First-principles data

formula, symmetry, theory, remark, excess enthalpy over a mechanical mixture of P4/mbm La3Si2 and P4/mbm Li3Si2 [meV atom⁻¹]
Li5LaSi4, No. 83, PBE, doubtful: the cell and its end members may not have kept one structure, 106.5